{"compound": "HfO2/SiO2 on Si0.75Ge0.25(001) strained to Si", "system": "added Sb atom (bonded to 2 Ge at 2.59 to 2.60 Å and 1 Si at 2.63 Å; 0.2 Å into the Si0.75Ge0.25 from the Si0.75Ge0.25/SiO2 interface at the channel's lower face) at a Si dangling bond (backed by two Ge and one Si) with Sb in place of the Si (charge 0; 0.2 Å into the Si0.75Ge0.25 from the Si0.75Ge0.25/SiO2 interface at the channel's lower face) in a stack", "method": "HSE06 hybrid DFT", "remark": "one small model of the interface; the alloy is an ordered stand-in", "IAO atomic charge of antimony in the electronic ground state [e]": 0.07}